First-principles data

LiNiCuZnSb<sub>2</sub> [P4/nmm], (001) slab / RPBE (remark: relaxed again to a volume 8% larger than its try's) / adsorption energy of H by RPBE: 0.41 eV
NiSn [P6<sub>3</sub>/mmc], (10-10) slab, slab: large / RPBE / adsorption energy of H by RPBE: -0.37 eV